Formula; Symmetry; Method; Result
NaMnCrF6; P321; r²SCAN+U; "mean Bader atomic volume of sodium 8.2 Å^3; mean Bader atomic volume of manganese 10.3 Å^3; mean Bader atomic volume of chromium 7.5 Å^3; mean Bader atomic volume of fluorine 15.0 Å^3"
Tl4Bi3SbSe8; R-3m; r²SCAN+rVV10; "magnitude of e²qQ/h at the Sb site 5.08 MHz; highest ν_NQR(Sb) 1.53 MHz"
Li4O(CO3); Cm; DFT (r2SCAN); heat of formation -1.9 eV atom⁻¹
V4GaPN2; P-6m2; DFT (r2SCAN); density of states at the Fermi level 0.61 per eV per atom
RbCo2Cl6; C2/c; r²SCAN+U+rVV10; "shortest Co–Cl bond length 2.20 Å; shortest Rb–Cl bond length 3.29 Å"
TlCuF2; P21/m; r²SCAN+rVV10 shifted to the HSE06 gap; "lowest photon energy with direct absorption coefficient α_dir ≥ 1 μm⁻¹ 3.47 eV; calculated blueshift of the absorption onset from the bandgap 0.16 eV; lowest photon energy with direct absorption coefficient α_dir ≥ 10 μm⁻¹ 3.76 eV; optical absorption coefficient for vertical transitions at a wavelength of 589 nm 0.00 per μm; ideal solar cell efficiency η (thickness L = 0.5 μm, direct absorption) 1.3 %"
KFeInF6; C2/c; r²SCAN+U shifted to the HSE06 gap; "long-wavelength index of refraction 1.43; high-frequency dielectric constant 2.05; n at 589 nm 1.44; birefringence Δn at long wavelengths 0.021; birefringence at 589 nm 0.023; constringence 61"
LaNiCuZn; R3m; DFT (r2SCAN); ρλ product along the least favorable axis 19.4 ×10⁻¹⁶ Ω m²